Simulation summary

Within rev-vdW-DF2, SiC adsorbed on the Ru (0001) facet is found to have a shortest bond from adsorbate C to surface Ru of 1.96 Å, a shortest bond from adsorbate Si to surface Ru of 2.44 Å and a C-Si bond length within the adsorbate of 1.91 Å.